a free-standing (110) film of 6 cation layers cut from tetragonal (P42/nmc) Hf0.5Zr0.5O2, indexed on a 3.6 × 3.6 × 5.2 Å cell, Hf and Zr in alternate planes, with 1 × (3 O replaced by 2 N) on each face per 26 Å² cell; r2SCAN+rVV10 (remark: not checked against measurements; it may have no barrier to the lower form; only metastable); γ_surf (mean of both faces, relative to the crystal and free NH3 and H2O at 0 K) 5.40 J/m²; excess energy over the most stable geometry identified for the same slab 130 meV per cation; abs. face-to-face vacuum-level offset 1.64 eV
monoclinic HfO2 in P21/c, vacancy–hydrogen defect pair (V_O–H_i), O site, CN = 3 (Hf), d_avg = 2.08 Å, M = 1 μB (q = +2), 0 μB (q = +1), metastable at q = +1; HISS (remark: one charge is never the lowest (negative U); the pair isn't bound at some charges; the host also self-traps holes; such values missed their lab check); vertical emission energy for radiative capture of a hole by the defect in charge state +1 3.48 eV; Franck-Condon photoionization energy for hole release from charge +2 5.69 eV